bare AlN(10-10), Cl atom (bonded to Si, and to Al of the surface) of intact adsorbed SiMe3Cl, coverage 1.08 per nm² | PBEsol ΔSCF on r2SCAN+rVV10 geometries (remark: its lab check passed, but had no case like this; at best metastable, as a reacted form is lower) | BE(Cl 2p3/2) relative to E_vac of the surface prior to adsorption (single-line experimental calibration) 205.62 eV
HfO2 (amorphous, 6.7 surface OH per nm²), Cl atom (bonded to Ta) of intact adsorbed TaCl5, surface concentration Γ = 0.84 nm⁻² | PBEsol ΔSCF on r2SCAN+rVV10 geometries (remark: its lab check passed, but had no case like this; one small patch, and a learned potential made the glass; a bond of the surface opens) | BE(Cl 2p3/2) relative to E_vac of the surface prior to adsorption (single-line experimental calibration) 203.68 eV
β-Si3N4 (0001) surface without adsorbates, Cl atom (bonded to Si, and to Si of the surface; Cl-Si 2.28 Å, Cl-surface Si 2.28 Å) of intact adsorbed SiCl4, surface concentration Γ = 0.67 nm⁻² | r2SCAN ΔSCF on r2SCAN+rVV10 geometries (remark: its lab check passed, but had no case like this; the surface is metastable, as it has a lower form; at best metastable, as a reacted form is lower) | BE(Cl 2p3/2) relative to E_vac of the surface prior to adsorption (single-line experimental calibration) 206.14 eV
clean (110) surface of molybdenum, Cl atom (bonded to 3 Mo of the surface) of reacted AlMe2Cl (split into C2H6Al (on Mo) and Cl (on Mo)), surface concentration Γ = 0.89 nm⁻² | PBEsol ΔSCF on r2SCAN+rVV10 geometries (remark: its lab check passed, but had no case like this; other products may be lower) | Cl 2p3/2 binding energy (referenced to the Fermi level, calibrated to one measured line) 199.50 eV